When the (110) face of InPd2Zr3 [P4/mmm, #123] (4.4 Å film) is calculated with DFT (r2SCAN), the mean density of states in a window of roughly ±0.2 eV centred on EF is 1.337 states/eV per atom. We ran DFT (r2SCAN) on the (110) face of IrFe4 [I4/m, #87] (9.1 Å film) and found that its mean density of states in a window of roughly ±0.2 eV centred on EF is 0.644 states/eV per atom, its electron spin polarization in an energy window around EF is -40.27 % and its highest spin magnetic moment among all atomic sites is 3.191 μ_B. We ran DFT (r2SCAN) on the (110) face of AuVNb2 [P4/mmm, #123] (9.1 Å film) and found that its mean density of states in a window of roughly ±0.2 eV centred on EF is 0.928 states/eV per atom. We ran hybrid DFT (HSE06) on the (110) face of CsCl-type CdLu [Pm-3m, #221] (7.7 Å film) and found that its mean density of states in a window of roughly ±0.2 eV centred on EF is 0.724 states/eV per atom. We ran hybrid DFT (HSE06) on the (10-10) face of ZnPd5 [P-62m, #189] (8.2 Å film) and found that its mean density of states in a window of roughly ±0.2 eV centred on EF is 0.928 states/eV per atom. We ran AM05 on a slab cut parallel to the (100) plane of Sr4Sb2N (about 10 Å thick (on the ordered crystal's own axes)) and found that its mean density of states in a window of roughly ±0.2 eV centred on EF is 1.057 states/eV per atom. When a (100) film of IrNi4 (about 8 Å thick ({310} on the underlying cubic axes), with Pt for the outermost Ni) is calculated with DFT (r2SCAN), the mean density of states in a window of roughly ±0.2 eV centred on EF is 1.064 states/eV per atom, the electron spin polarization in an energy window around EF is -52.72 % and the highest spin magnetic moment among all atomic sites is 0.899 μ_B. When the (001) face of AlGaSc [Pnma, #62] (7.9 Å film) is calculated with BEEF-vdW, the mean density of states in a window of roughly ±0.2 eV centred on EF is 0.633 states/eV per atom. We ran hybrid DFT (HSE06) on the (101) face of AgZr5 [P4/mmm, #123] (12.2 Å film) and found that its mean density of states in a window of roughly ±0.2 eV centred on EF is 0.821 states/eV per atom. We ran hybrid DFT (HSE06) on Au4MnHf [P4/mmm, #123] and found that its mean density of states in a window of roughly ±0.2 eV centred on EF is 0.274 states/eV per atom, its electron spin polarization in an energy window around EF is 27.79 % and its highest spin magnetic moment among all atomic sites is 4.435 μ_B. We ran HSEsol on the (10-11) face of Pt3Ru2 [R-3m, #166] (9.4 Å film) and found that its mean density of states in a window of roughly ±0.2 eV centred on EF is 0.967 states/eV per atom. We ran TM on the (100) face of NiCaCN [P4/nmm, #129] (10.3 Å film) and found that its mean density of states in a window of roughly ±0.2 eV centred on EF is 0.435 states/eV per atom. When Sc6Mg2O [Fm-3m, #225] is calculated with DFT (PBEsol), the mean density of states in a window of roughly ±0.2 eV centred on EF is 1.074 states/eV per atom, the VRH shear modulus G is 43.07 GPa, the Hill-averaged Young's modulus is 106.1 GPa, the elastic constant C11 is 102.3 GPa, the elastic constant C12 is 47.49 GPa and the elastic constant C44 is 58.31 GPa. When the (010) surface of La3Co2Ni4 [C2/m] (4.0 Å film) is calculated with hybrid DFT (HSE06), the mean density of states in a window of roughly ±0.2 eV centred on EF is 0.405 states/eV per atom, the electron spin polarization in an energy window around EF is 8.78 % and the highest spin magnetic moment among all atomic sites is 1.930 μ_B. When Pd2Pt3Fe4 [C2/m, #12] is calculated with DFT (PBEsol), the mean density of states in a window of roughly ±0.2 eV centred on EF is 0.789 states/eV per atom, the electron spin polarization in an energy window around EF is -50.48 % and the highest spin magnetic moment among all atomic sites is 2.993 μ_B. When the (100) face of Zn4Sr2Ba [Immm, #71] (8.8 Å film) is calculated with hybrid DFT (HSE06), the mean density of states in a window of roughly ±0.2 eV centred on EF is 0.720 states/eV per atom. When the (100) face of monoclinic TiNi (11.3 Å film) is calculated with hybrid DFT (HSE06), the mean density of states in a window of roughly ±0.2 eV centred on EF is 0.423 states/eV per atom. We ran r²SCAN+D4 on the (010) face of Ag2AsSe3 [Imm2, #44] (6.0 Å film) (remark: doubtful) and found that its mean density of states in a window of roughly ±0.2 eV centred on EF is 0.366 states/eV per atom. We ran hybrid DFT (HSE06) on the (110) face of Ni2Sc3Mg [P4/mmm, #123] (6.7 Å film) (remark: doubtful) and found that its mean density of states in a window of roughly ±0.2 eV centred on EF is 0.552 states/eV per atom. We ran DFT (r2SCAN) on the (101) face of Zn2RuSc2 [I4/mmm, #139] (6.3 Å film) and found that its mean density of states in a window of roughly ±0.2 eV centred on EF is 0.700 states/eV per atom. When the (110) surface of TaNbMoCr [F-43m] (6.6 Å film) is calculated with DFT (PBEsol), the mean density of states in a window of roughly ±0.2 eV centred on EF is 1.217 states/eV per atom, the electron spin polarization in an energy window around EF is 2.78 % and the highest spin magnetic moment among all atomic sites is 1.518 μ_B. When the (11-20) face of AlWV [P3m1, #156] (6.5 Å film) is calculated with DFT (r2SCAN), the mean density of states in a window of roughly ±0.2 eV centred on EF is 0.886 states/eV per atom. We ran DFT (r2SCAN) on the (010) face of SnPd2BaSb [P21/m, #11] (9.3 Å film) (remark: doubtful) and found that its mean density of states in a window of roughly ±0.2 eV centred on EF is 0.648 states/eV per atom. When Ni2Pt2W [C2/m, #12] is calculated with HSEsol, the mean density of states in a window of roughly ±0.2 eV centred on EF is 0.481 states/eV per atom. When the (100) face of Cu2Co5 [Immm, #71] (6.2 Å film) is calculated with DFT (r2SCAN), the mean density of states in a window of roughly ±0.2 eV centred on EF is 0.695 states/eV per atom and the highest spin magnetic moment among all atomic sites is 2.112 μ_B. When the (110) face of AuMg2Sr [Cmcm, #63] (16.4 Å film) is calculated with hybrid DFT (HSE06) (remark: doubtful), the mean density of states in a window of roughly ±0.2 eV centred on EF is 0.569 states/eV per atom. We ran DFT (r2SCAN) on the (11-20) face of VTiC2 [P63/mmc, #194] (6.0 Å film) (remark: doubtful: the cells may be in different spin or electronic states, so their differences needn't come from the stated change) and found that its mean density of states in a window of roughly ±0.2 eV centred on EF is 0.659 states/eV per atom. We ran DFT (r2SCAN) on a slab cut parallel to the (0001) plane of AuPt2 (about 14 Å thick ({111} on the underlying cubic axes), with Ir for the outermost Pt) and found that its mean density of states in a window of roughly ±0.2 eV centred on EF is 1.521 states/eV per atom. When a slab cut parallel to the (110) plane of AlNiLaMg (about 8 Å thick (on the ordered crystal's own axes), with Tl for the outermost Al) is calculated with WC, the mean density of states in a window of roughly ±0.2 eV centred on EF is 0.773 states/eV per atom. When the (10-10) face of AgF [P63/mmc, #194] (7.9 Å film) is calculated with DFT (PBEsol), the mean density of states in a window of roughly ±0.2 eV centred on EF is 0.194 states/eV per atom. We ran DFT (r2SCAN) on the (100) face of TiZr3N4 [I4/mmm, #139] (6.7 Å film) (remark: doubtful) and found that its mean density of states in a window of roughly ±0.2 eV centred on EF is 0.394 states/eV per atom. When the (100) face of BiPd3 [Pmma, #51] (16.4 Å film) is calculated with DFT (PBEsol), the mean density of states in a window of roughly ±0.2 eV centred on EF is 0.495 states/eV per atom.